With PBEsol + Kubo-Greenwood, we obtain for randomly distributed Hf_Si substitutional defects in orthorhombic hafnium monosilicide (HfSi) (Pnma, orthorhombic) (concentration 12% on the silicon sublattice, 6.2 per 100 sites overall, frozen ions, orientationally averaged) (remark: not checked against measurements; spin-orbit coupling, which is left out, would probably raise it) a ρ0 of 169 uOhm cm and a residual electrical resistivity normalized by defect concentration of 27 μΩ cm per % of sites.